Simulation summary

(010)-oriented monoclinic ZnSiAsP surface (Cc, #9), ZnAs termination above SiP, from the bulk band edges
functional: HSE06 hybrid DFT
ionization energy: 5.61 eV

(110)-oriented tetragonal LiCa2C3H surface (P4/mbm, #127), half a plane of Li2H2 termination above Ca, from the bulk band edges
functional: HSE06 hybrid DFT
ionization energy: 2.02 eV